Computed values

Mn4SrO5 (space group C2) / r2SCAN+U / volume: 14.4 Å³/atom
Be2KCsO3 (space group C2/m) / r2SCAN / volume: 18.0 Å³/atom